First-principles data

AuGa$_{15}$As$_{15}$I in Cm, (1 1 0)-oriented surface by r2SCAN meta-GGA -> specific surface energy 0.5 J/m2
Mg$_{2}$RhCuSb$_{2}$ in I$\bar{4}$2d by r2SCAN+rVV10 -> net magnetization 0.0 μ_B/atom